When a pair made of an Al atom occupying a La lattice site and a Si atom occupying a La lattice site in hexagonal lanthanum oxide (P-3m1) (charge -1, atom: Si with 3 O at 1.72 to 1.79 Å, part of the defect) is calculated with DFT-r2SCAN, the Si Bader charge q (ground state) is 1.79 e.
When the band of the wag of GeH2 bonded to Ge and Si (mixed with the twist of GeH2 bonded to Ge and Si; bend of SiH bonded to three Si; one mode per cell) at the reacting site after the step Ge2H6(g) → Ge2H5* + H* (at the two atoms of one dimer (bare Si and bare Si)) on otherwise H-covered Si(001)-2×1 (2.4 nm² cell) is calculated with DFT-PBEsol (remark: not checked against measurements; the product may have lower forms; rough, from few k-points), the integrated IR absorption intensity per cell, summed over both in-plane polarisations is 430 km/mol.
We ran DFT-r2SCAN on Cr_Si at the Si core of the Lomer edge dislocation in SiC (silicon carbide) (F-43m) (Burgers vector 1/2⟨110⟩, line along ⟨110⟩, glide plane (001), core structure: 5/7 ring, one defect per 12.3 Å of line) (remark: this method missed its lab check in Si; the crystal between the cell's cores is strongly sheared) and found that its binding energy to the dislocation (positive = attractive) at a Fermi level 0.34 eV above the VBM is 0.72 eV and its binding energy to the dislocation (positive = attractive) at a Fermi level 1.66 eV above the VBM is 0.98 eV.
When the balanced reaction WF6(g) + 3 CH3CH(CH3)OH(g) ⟶ W(s) + 6 HF(g) + 3 CH3C(CH3)O(g) is calculated with ωB97M-V with measured sublimation enthalpies (remark: this method missed its lab check), the reaction enthalpy at 298 K is 3.62 eV.
When the solution-phase equilibrium CN⁻ + [Fe(CN)(H2O)5]²⁺ ⇌ [Fe(CN)2(H2O)4]⁺ + H2O (solvent: water) (ligand, in any protonation state: cyanide) is calculated with ωB97M-V/SMD//B3LYP-D4 with no outer waters (remark: this method missed its lab check; the method's mean absolute error on like measurements is 9.3 log units), the log10 of the association constant at 25 °C is 10.1 and the standard reaction Gibbs energy at 25 °C is -57.7 kJ mol⁻¹.
When Sc on Hf's site next to a vacancy of O in HfZrO4 (Pc) (polar orthorhombic phase, Hf and Zr in alternate (001) planes, charge 0, spin 1/2, on the O site with 2 Hf and 1 Zr at a mean 2.11 Å, about C1 symmetry, nucleus: O with 1 Hf at 2.03 Å, 1 Zr at 2.13 Å and 1 Sc at 2.14 Å, 3.15 Å from the atom with the most spin) is calculated with r2SCAN on HSE06 geometries, the electric quadrupole interaction constant eQV_zz/h of O-17 is 0.74 MHz and the integrated spin magnetization in the atom's Voronoi volume is 0.040 electrons.
When a surface Ti atom (bonded to 5 N, and to C of the adsorbate; 0.1 Å below the adsorbate-free surface's top heavy atom) beside intact adsorbed MgCp2 on clean (100)-oriented TiN surface (coverage 0.86 per nm²) is calculated with PBEsol ΔSCF on r2SCAN+rVV10 geometries (remark: its lab check passed, but had no case like this; partly dissociated, with a bond stretched by over 18%), the ΔEB(Ti 2p3/2) relative to the substrate line is 0.09 eV.
We ran DFT-PBEsol on the solute Ag on the (111) surface of Co (Fm-3m) (unreconstructed, with the B step (close-packed, with a triangular microfacet), on the vicinal (332) surface with terraces 11.3 Å wide, one Ag per 7.3 Å of step, with Ag in place of a step-edge Co atom) (remark: converged only to about 0.04 eV) and found that its work function change relative to the clean surface is -0.04 eV.
We ran HSE06-D3(BJ)//r2SCAN+rVV10 on the etch step (*N)(*O)2Si(NH2) + HF(g) + H2O(g) → (*N)(*O)SiF(NH2) + *OH + H2O(g) (HF breaking the Si-O back bond, with H2O as the proton's relay) on amorphous Si2N2O with surface concentrations [NH2] = 1.7 nm⁻², [OH] = 3.4 nm⁻² and [NH] = 3.4 nm⁻² (at the Si that starts bonded to O at 1.63, O at 1.64, N at 1.71 and N at 1.72 Å, whose 1.63 Å bond breaks, 1.18 nm² cell) (remark: not checked against measurements; its edge-sharing tetrahedra may be unusually reactive; one patch of a glass that a learned potential made; one site of one small amorphous model; the surface is metastable, as it has a lower form) and found that its overall reaction energy (isolated reactants to isolated products) is -0.21 eV and its final-state energy relative to the separated reactants (products still adsorbed) is -1.10 eV.
We ran r2SCAN+rVV10 on 2L-MgCl2 (antiparallel, AbC AcB → AbC BaC sliding) (sites lettered from the bottom, anions in capitals) (remark: not checked against measurements) and found that its line energy of a shear domain wall in the Frenkel-Kontorova model is 0.424 eV/nm, its Frenkel-Kontorova tensile soliton energy is 0.685 eV/nm and its width of a tensile domain wall in the Frenkel–Kontorova model is 5.97 nm.
When a single nitrogen adatom on a bare GaAs(110) surface is calculated with r2SCAN+rVV10 (remark: this method missed its lab check on barriers; the adatom is metastable, as it's lower once it enters or rearranges the surface; it may sink or react before it hops; a lower route may have been missed), the Ed (hopping, easiest direction) is 1.334 eV.
When an O atom (neighbours Ga at 1.85 Å (which has 4 O), Ga at 1.94 Å (5 O), In at 2.09 Å (5 O); 2.83 Å from the defect) at an O vacancy holding one H (charge +1; as H on metal; the missing O was bonded to 3 In; nearest metals In at 2.2 Å, In at 2.5 Å, In at 2.6 Å, In at 2.8 Å and Ga at 3.0 Å) in amorphous In-Ga oxide (In:Ga = 3:1) is calculated with LAK on r2SCAN geometries (remark: such values missed their lab check; a learned potential made the glass), the C_Q(¹⁷O) is 5.31 MHz and the asymmetry parameter of the nuclear quadrupole interaction is 0.09.
We ran PBE0-D3(BJ)//ωB97X-D3(BJ) on the gas-phase addition Mo((CH3)3CN)2Cl2 + H2 → MoH((CH3)3CNH)((CH3)3CN)Cl2 (remark: not checked against measurements) and found that its 298 K activation enthalpy for the singlet channel measured from the separated-reactant asymptote is 133.2 kJ mol⁻¹.
When an O atom (bonded to 1 Ga and 2 Zn; 3.98 Å from the defect) at interstitial H (charge -1; as a hydroxyl; nearest metals In at 2.5 Å, Zn at 2.7 Å, Zn at 2.7 Å, In at 3.6 Å and Ga at 3.6 Å) in amorphous InGaZnO4 of low density (4.75 g/cm³) is calculated with LAK on r2SCAN geometries (remark: such values missed their lab check; a learned potential made the glass; metals trap two of the electrons, and in HSE06 such forms are almost never as stable as charge +1), the C_Q(¹⁷O) is 4.11 MHz.
When the Si-O bond of Si(OH)2-O in the Si(OH)2O(SiH2O)4 ring broken by aqueous H2PO4⁻, as a cluster model of SiO2 (3 further explicit waters, etchant at 1 mol/L, associative path) is calculated with LC-ωPBE-D3(BJ)/SMD//B3LYP-D4 (remark: this method missed its lab check), the Gibbs energy of activation at 25 °C taken as the largest increase from the reactants or any preceding minimum is 44.0 kJ mol⁻¹ and the log₁₀(k_TST/s⁻¹) per bond (25 °C, [etchant] = 1 M) is 5.1.
When a pair made of a Na atom occupying a Mg lattice site and a Na atom occupying a Mg lattice site in B1 magnesium oxide (charge 0, spin 1, about D2h symmetry, nucleus: O with 4 Mg at 2.05 to 2.19 Å and 2 Na at 2.30 Å, with the most spin, mean of 2 alike) is calculated with r2SCAN on HSE06 geometries (remark: HSE06, which gave the structure, may spread the hole too far; in a test radical the isotropic part was over 25% off the all-electron value), the isotropic ¹⁷O hyperfine constant A_iso is -28.2 MHz and the anisotropic ¹⁷O hyperfine coupling constant b (A∥ = a + 2b) is -38.9 MHz.
When SiH3(NiPr2) adsorbed on an amorphous HfO2 surface carrying 6.7 F per nm² (coverage 0.84 per nm², intact) is calculated with r2SCAN+rVV10 (remark: one small patch, and a learned potential made the glass; the surface is metastable, as it has a lower form), the total Bader charge summed over the adsorbate atoms, net of nuclear charge is 0.10 e and the E_vac(after adsorption) − E_vac(before adsorption) is -0.85 eV.
When gaseous Al(CH3CH2O)(CH3)Cl is calculated with ωB97X-D3(BJ), the μ is 1.03 D.
We ran RPBE on r2SCAN+rVV10 geometries on a shorted KNbO3-based FeCAP (P4mm phase, (001) orientation) with Rh(001) electrodes (16 cation planes thick, ending in NbO2 below and KO above, fcc Rh strained to fit the film, abrupt single-domain model, polarized toward the top interface) (remark: the same calculation in HSE06 missed its lab check; sensitive to the k-mesh; a band edge is near the Fermi level in r2SCAN+rVV10, so carriers may spill into the film) and found that its electron Schottky barrier height with polarization pointing away from the interface is 0.09 eV, its EC − EF at the interface that the polarisation points towards is -0.06 eV, its hole injection barrier at the electrode from which the polarization points away is 1.55 eV and its hole barrier height for polarization directed toward the interface is 1.70 eV.
When Cr on Ti's site in tetragonal SrTiO3 (I4/mcm) (net spin 1 μB at charge +1 and 2 μB at charge 0) is calculated with DFT-r2SCAN (remark: depends on the cell's size; may include a distortion of the host itself; such values missed their lab check), the relaxation energy in charge state +1, from the equilibrium geometry of charge state 0 is 0.85 eV, the Huang–Rhys S of the final charge state +1 after a vertical transition at the geometry of charge state 0 is 29, the effective mode energy in charge state +1, one-dimensional +1/0 configuration coordinate is 21 meV, the relaxation energy in charge state 0, from the equilibrium geometry of charge state +1 is 1.02 eV, the Huang–Rhys S of the final charge state 0 after a vertical transition at the geometry of charge state +1 is 35 and the effective mode energy in charge state 0, one-dimensional +1/0 configuration coordinate is 22 meV.
We ran HSE06 on r2SCAN+rVV10 geometries on charge-compensated Zn-doped tetragonal ZrO2 (P42/nmc) with Zn on 3.12% of cation sites and vacancies on 1.56% of O sites (clamped to the polar phase's (111) plane at 0% biaxial strain, in its own lowest orientation, one quasi-random Zr31ZnO63 cell) (remark: not checked against measurements) and found that its highest occupied electronic level measured from that of the polar Pca2_1 film, with energies lined up at the anions is -0.20 eV and its CBM relative to the polar Pca21 film's CBM, anion-aligned is 0.33 eV.
We ran rev-vdW-DF2 on MoO2Br2* → MoOBr2* + O* on Mo(110) precovered with 23.2 B/nm² (1.12 nm² cell) and found that its ZPVE correction to the forward barrier height is -0.01 eV.
We ran DFT-r2SCAN on an In atom (with a share of the trapped electrons; neighbours O at 2.10, 2.19, 2.21, 2.34 and 2.50 Å; nearest metal In at 2.74 Å; 2.72 Å from the defect) at interstitial H (charge -1; as a hydroxyl; nearest metals In at 2.6 Å, In at 2.7 Å, In at 2.7 Å, In at 3.0 Å and In at 3.1 Å) in amorphous In-Ga-Zn-O (In:Ga:Zn = 4:1:1) (remark: such values missed their lab check, which had only other elements; a learned potential made the glass; it may ionize in a larger cell; metals trap two of the electrons, and in HSE06 such forms are almost never as stable as charge +1; the sign means little, as η is near 1) and found that its quadrupole coupling constant C_Q of ¹¹⁵In is 315 MHz and its asymmetry parameter of the nuclear quadrupole interaction is 0.91.
When the etch step *Pd + *Cl → PdCl(g) (the Pd is an adatom, and takes Cl from the terrace) on Cl-covered Pd(111) (1.0 Cl atoms per nm² on the terrace) (1.05 nm² cell) is calculated with rev-vdW-DF2//r2SCAN+rVV10 (remark: not checked against measurements; its electronic state is in doubt; the open-shell product is less sure; the saddle may be that of another motion), the Ea,overall (largest rise from any state to a later one, incl. desorption) is 3.07 eV.
When gaseous Sn(OEt) (name: ethoxotin) is calculated with G0W0@ωB97X-D3(BJ)//ωB97X-D3(BJ) (remark: not checked against measurements), the EB of occupied level 1 (numbered from the HOMO, degenerate levels grouped) is 6.7 eV, the EB of occupied level 2 (numbered from the HOMO, degenerate levels grouped) is 9.9 eV, the EB of occupied level 3 (numbered from the HOMO, degenerate levels grouped) is 10.2 eV, the EB of occupied level 4 (numbered from the HOMO, degenerate levels grouped) is 10.2 eV, the EB of occupied level 5 (numbered from the HOMO, degenerate levels grouped) is 11.9 eV and the EB of occupied level 6 (numbered from the HOMO, degenerate levels grouped) is 12.4 eV.
We ran r2SCAN+rVV10 on the etch step (*N)2(*NH)SiCl + H2O(g) → (*N)2SiCl(OH)···*NH2 (H2O adding across the Si-N back bond (to *NH)) on Cl/NH-terminated β-Si3N4(0001) (6.0 Cl/nm², 6.0 NH/nm²) (1.50 nm² cell) (remark: charges from the smooth valence density) and found that its net atomic charge of the reacting Si in the TS from Bader analysis is 3.06 e, its net atomic charge of the reacting N in the TS from Bader analysis is -1.91 e, its net atomic charge of the reacting O in the TS from Bader analysis is -1.39 e and its net atomic charge of the reacting H in the TS from Bader analysis is 0.58 e.
We ran HISS on a pair made of a N atom occupying an O lattice site and an interstitial Li atom in quartz (silica) (P3221) (net spin 1 μB at charge -1 and 0 μB at charge -2, in a metastable form at charge -2) (remark: one charge is never the lowest (negative U); the pair isn't bound at some charges) and found that its total mass-weighted distortion ΔQ (-1/-2) is 5.09 amu^½ Å and its maximum atomic displacement between charge states -1 and -2 is 0.59 angstrom.
When subsurface interstitial F under the Al-terminated γ-TiAl(110) surface (indices of the four-atom cell, the most weakly bound atom of an adsorbed layer of 4.4 F atoms/nm² (3 per cell), with the others left on the surface, most stable site 2.15 to 5 Å deep) is calculated with rev-vdW-DF2, the z(F) − z(top atoms of clean surface) is -2.77 angstrom, the nearest F–Al separation is 1.87 angstrom, the nearest F–Ti separation is 2.14 angstrom, the minimum separation between this F and the remaining F adatoms is 5.09 angstrom and the Bader charge on F is -0.99 e.
We ran r2SCAN+rVV10 on one NH3 molecule in a-SiCN:H (21 at.% H, Si46N32C26H28) (at one cell's bottleneck, in a ring of 10 Si, 6 C and 4 N atoms, centred 1.79 Å from the nearest atom of the undisturbed glass, closest contact H to N 1.85 Å, at the transition state) (remark: the glass is a bond-switching model; for the intact gas, which may also react with the glass) and found that its harmonic vibrational frequency of the guest's 7th highest mode with the glass atoms frozen is 430 cm-1, its harmonic vibrational frequency of the guest's 8th highest mode with the glass atoms frozen is 390 cm-1, its harmonic vibrational frequency of the guest's 9th highest mode with the glass atoms frozen is 320 cm-1, its harmonic vibrational frequency of the guest's 10th highest mode with the glass atoms frozen is 250 cm-1 and its harmonic vibrational frequency of the guest's 11th highest mode with the glass atoms frozen is 140 cm-1.
We ran r2SCAN-D4/SMD//B3LYP-D4 on the aqueous cleavage of the Si-C bond of SiF3-CH2Si(OH)3 (a cluster model of SiC or SiCO) by HF2⁻ (3 further explicit waters, etchant at 1 mol/L, associative path) (remark: this method missed its lab check) and found that its Gibbs energy of activation at 25 °C taken as the largest increase from the reactants or any preceding minimum is 92.9 kJ mol⁻¹ and its log₁₀(k_TST/s⁻¹) per bond (25 °C, [etchant] = 1 M) is -3.5.
When the reaction AlCl3(g) → AlCl2* + Cl* (dissociative adsorption) at the two atoms of one dimer (bare Ge and bare Ge) on otherwise H-terminated Ge(001)-(2×1) (2.56 nm² cell) is calculated with rev-vdW-DF2//r2SCAN+rVV10 (remark: r2SCAN+rVV10 missed its lab check on barriers; no saddle was found), the ΔE‡ (from the adsorbed state) is 0.43 eV.
We ran DFT-r2SCAN on a Ga atom (bonded to 4 O at 1.79 to 1.88 Å) in amorphous In-Ga-Zn-O (In:Ga:Zn = 2:1:3) (defect-free, quenched sample 4) (remark: such values missed their lab check; a learned potential made the glass) and found that its ⁷¹Ga quadrupole coupling constant (C_Q) is -13.5 MHz and its asymmetry parameter of the nuclear quadrupole interaction is 0.82.